Simulation summary

Q: What does hybrid DFT (HSE06) give for ZnTaO2N (space group Cc)?
A: The calculated minimum vertical gap between the valence and conduction bands is 3.87 eV, the density is 8.69 g/cm^3 and the decomposition energy (negative if stable) is 85 meV/atom.